First-principles data

| Formula | System | Theory | Remark | z_max(molecules) − z_max(uncoated surface), excluding H atoms [Å] |
|---|---|---|---|---|
| bare (110)-oriented molybdenum surface | ordered monolayer of the amine C8H19N (R-NH2 → RNH2*, R = octyl), molecular coverage 4.09 nm⁻², 2 per periodic cell | rev-vdW-DF2 | this kind of calculation missed its lab check | 9.3 |
| clean Cu2O(111) surface | ordered monolayer of the phosphonic acid C12H24F3O3P (R-PO(OH)2 → RPO3H* + H*, R = 12,12,12-trifluorododecyl, H* on a surface anion), molecular coverage 3.23 nm⁻², 1 per periodic cell | rev-vdW-DF2 | this kind of calculation missed its lab check; a non-stoichiometric surface may be more stable; includes a rearrangement of the surface | 13.5 |
| bare monoclinic WO3(001) | ordered monolayer of the carboxylic acid C12H24O3 (R-COOH → RCOO* + H*, R = 11-hydroxyundecyl, H* on a surface anion), 1.84 molecules per nm², 1 per cell | rev-vdW-DF2 | this kind of calculation missed its lab check; protons moved, so the layer isn't quite the equation's product | 5.8 |
| clean TiO2 anatase (101) | ordered monolayer of the phosphonic acid C4H11O3P (R-PO(OH)2 → RPO3H* + H*, R = butyl, H* on a surface anion), molecular coverage 2.58 nm⁻², 1 per periodic cell | rev-vdW-DF2 | this kind of calculation missed its lab check | 3.7 |
| clean α-Al2O3(0001) surface | ordered monolayer of the carboxylic acid C7H6O2 (R-COOH → RCOO* + H*, R = phenyl, H* on a surface anion), molecular coverage 3.41 nm⁻², 2 per periodic cell | rev-vdW-DF2 | this kind of calculation missed its lab check | 6.5 |
| bare (100)-oriented copper surface | ordered monolayer of the phosphonic acid C2H7O3P (R-PO(OH)2 → RPO3H* + ½ H2, R = ethyl), molecular coverage 4.51 nm⁻², 2 per periodic cell | rev-vdW-DF2 | this kind of calculation missed its lab check | 5.0 |
| bare (110)-oriented tungsten surface | ordered monolayer of the sulfonic acid C8H18O3S (R-SO3H → RSO3* + ½ H2, R = octyl), molecular coverage 3.54 nm⁻², 1 per periodic cell | rev-vdW-DF2 | this kind of calculation missed its lab check | 9.8 |
| bare Ag(111) | ordered monolayer of the thiol C11H24S (R-SH → RS* + ½ H2, R = undecyl), 3.97 molecules per nm², 2 per cell | rev-vdW-DF2 | this kind of calculation missed its lab check; without the metal adatoms that real thiolates bind | 11.7 |
| bare (0001)-oriented ruthenium surface | ordered monolayer of the alkyne C20H38 (R-C≡CH → RCC* + ½ H2, R = octadecyl), molecular coverage 5.29 nm⁻², 1 per periodic cell | rev-vdW-DF2 | this kind of calculation missed its lab check | 24.7 |
| bare (111)-oriented gold surface | ordered monolayer of the thiol C12H26S (R-SH → RS* + ½ H2, R = dodecyl), molecular coverage 3.92 nm⁻², 2 per periodic cell | rev-vdW-DF2 | this kind of calculation missed its lab check; without the metal adatoms that real thiolates bind; without the herringbone reconstruction | 12.5 |
| clean (001) surface of monoclinic HfO2 | ordered monolayer of the thiol C2H6S (R-SH → RS* + H*, R = ethyl, H* on a surface anion), molecular coverage 2.53 nm⁻², 2 per periodic cell | rev-vdW-DF2 | this kind of calculation missed its lab check | 2.9 |
| (0001)-oriented alpha-quartz SiO2 substrate with 9.7 geminal surface hydroxyls per nm² | ordered monolayer of the silanetriol C10H7F17O3Si (O-H* + R-Si(OH)3 → O-Si(OH)2R* + H2O, R = 1H,1H,2H,2H-perfluorodecyl), molecular coverage 2.44 nm⁻², 1 per periodic cell | rev-vdW-DF2 | this kind of calculation missed its lab check; the silanes aren't cross-linked | 10.5 |
| clean (-111) surface of monoclinic ZrO2 | ordered monolayer of the amine C8H19N (R-NH2 → RNH2*, R = octyl), molecular coverage 2.25 nm⁻², 1 per periodic cell | rev-vdW-DF2 | this kind of calculation missed its lab check | 4.7 |
| Si(111), with one H on each top Si atom | ordered monolayer of the alkene C13H26 (Si-H* + R-CH=CH2 → Si-CH2CH2R*, R = undecyl), 3.91 molecules per nm², 2 per cell | rev-vdW-DF2 | this kind of calculation missed its lab check | 12.3 |
| bare Co(0001) | ordered monolayer of the sulfonic acid C4H10O3S (R-SO3H → RSO3* + ½ H2, R = butyl), 4.76 molecules per nm², 1 per cell | rev-vdW-DF2 | this kind of calculation missed its lab check | 7.3 |